Calculated properties

Within LAK on r²SCAN geometries, an In atom (neighbours O at 2.14, 2.15, 2.18, 2.22, 2.31 and 2.52 Å; nearest metal Zn at 3.03 Å; 2.76 Å from the defect) at interstitial H (charge 0; as H on metal; nearest metals In at 2.0 Å, Ga at 2.1 Å, Ga at 2.7 Å, Ga at 2.7 Å and In at 2.8 Å) in amorphous InGaZnO₄ cooled from the melt at 3 K/ps (remark: a learned potential made the glass; the structure isn't a minimum in HSE06; the isotropic part lacks core polarization; this form is never the stable one in HSE06) is found to have a ¹¹⁵In hyperfine tensor average (Axx + Ayy + Azz)/3 of -39.9 MHz, a principal ¹¹⁵In hyperfine coupling constant of least magnitude of -39.0 MHz, a middle eigenvalue of the In-115 hyperfine matrix (ordered by magnitude) of -39.7 MHz and a ¹¹⁵In hyperfine interaction along the principal axis of strongest coupling of -41.2 MHz.

Within rev-vdW-DF2 with HSE06 band edges, O_Ge in diamond-cubic Ge (Δμi = 0 for all elements, relative to the elemental phases) (remark: an unsure finite-size correction; not checked against measurements) is found to have a formation energy for EF in the middle of the band gap of -0.44 eV and a thermodynamically stable charge state at EF = E_VBM + Eg/2 of -1 e.

RuO4 adsorbed on a full inhibitor layer of 2,2,6,6-tetramethyl-3,5-heptanedione (enol) (bound by Hthd → C11H19O2* + ½ H2; 1.3 per nm²), less one molecule per cell, on clean Cu(111) surface (lateral cell area 1.48 nm², under 10 Pa of gas) was studied in transition-state theory on optB88-vdW//r²SCAN+rVV10 (remark: not checked against measurements; a better pose may have been missed; the inhibitors move aside, over an unknown barrier; with estimated vibrations), where its log10 of the equilibrium site occupancy (fraction of sites) by the intact molecule at 250 °C, neglecting reactions equals 0.0.

an InP(110) slab with 4.1 HBr per nm² adsorbed on its originally bare surface (surface unit cell of 1.47 nm²) was studied in r²SCAN+rVV10 (remark: from a provisional projection), where its average ICOHP of the Br-In bonds for added Br coordinated to 1 In equals -5.26 eV and its average Br–In ICOBI of added Br atoms coordinated to 1 In equals 0.87.

W(C₆H₆)₂(ads) on W(110) was studied in rev-vdW-DF2, where its shortest C–W bond length between adsorbate and surface equals 2.29 Å, its longest W-C bond length in the adsorbate equals 2.58 Å and its r_max(C–C), adsorbate-internal bonds equals 1.50 Å.

Within HSE, W_Si in zinc-blende GeSi in F-43m is found to have a nearest-neighbour W–Ge distance, charge state 0 of 2.47 Å, a W off-site displacement, q = 0 of 0.11 Å, a nearest-neighbour W–Ge distance, charge state -1 of 2.44 Å and a W off-site displacement, q = -1 of 0.01 Å.

Within GGA-PBEsol, Ti-substituted Pca2₁ ZrO₂, 12.5% of cation sites (σ = 0, Zr₂₈Ti₄O₆₄ SQS (one configuration), monodomain, direction 1 = longest axis, direction 3 = +P defined from the fluorite structure) (remark: not checked against measurements) is found to have an elastic stiffness constant C11 of 263 GPa, an elastic stiffness constant C22 of 348 GPa, an elastic stiffness constant C33 of 338 GPa, an elastic stiffness constant C23 of 100 GPa, an elastic stiffness constant C13 of 57 GPa and an elastic stiffness constant C12 of 91 GPa.

V_O in cubic In₂O₃ (charge 0, atom: O with 4 In at 2.12 to 2.25 Å, 2.7 Å from the defect) was studied in r²SCAN (remark: this charge is never the stable one in HSE06; the vacancy's electrons may be shared out unevenly), where its ground-state partial charge on oxygen from Bader analysis equals -1.27 e and its Bader charge difference Δq of O (defective minus pristine crystal) equals 0.02 e.

Al/Sc-terminated Al₃Sc(111) with an adlayer of Br atoms (1.16 nm² surface supercell) was studied in rev-vdW-DF2 (remark: not checked against measurements), where its average formation energy per adsorbate at a coverage of 6.9 nm⁻², relative to gas-phase Br₂ equals -2.14 eV, its average formation energy per adsorbate at a coverage of 7.7 nm⁻², relative to gas-phase Br₂ equals -2.08 eV and its average formation energy per adsorbate at a coverage of 10.3 nm⁻², relative to gas-phase Br₂ equals -1.81 eV.

Within rev-vdW-DF2, one Mg-for-Si substitution 4.4 Å deep in tetragonal WSi₂(112) with Si termination is found to have a height of the magnesium atom over the uppermost atoms of the pristine surface of -4.35 Å, a shift of Mg from its lattice site of 0.06 Å, a distance between Mg and the closest Si atom of 2.62 Å, a distance between Mg and the closest W atom of 2.68 Å, a q_Bader(Mg) of 1.48 e and a maximal displacement magnitude among host atoms of 0.29 Å.

Within transition-state theory on HSE06-D3(BJ)//r²SCAN+rVV10, the etch step (*Si)2SiCl2 + F2(g) → (*Si)SiCl2F + *SiF (F2 breaking the Si-Si back bond; once the site has reacted with 1 Cl2) on Si(111), with one Cl on each top Si atom (1.15 nm² cell) (remark: r2SCAN+rVV10 missed its lab check on barriers; a lower path may exist; a structure isn't fully relaxed; an adsorbed atom starts beneath the surface; includes the strain of a crowded layer) is found to have a log10 of the reaction rate per free site (s⁻¹) from the gas at 1 Torr and 25 °C of -9.9, a log10 of the reaction rate per free site (s⁻¹) from the gas at 1 Torr and 250 °C of -4.1 and a log10 of the reaction rate per free site (s⁻¹) from the gas at 1 Torr and 600 °C of -0.9.

Within ωB97M-V with measured sublimation enthalpies, the reaction MoH2Cp2(g) + 4 CH3OH(g) → Mo(s) + 5 C2H4(g) + 4 HCHO(g) (remark: this method missed its lab check) is found to have a ΔH_rxn(298 K) of 3.52 eV.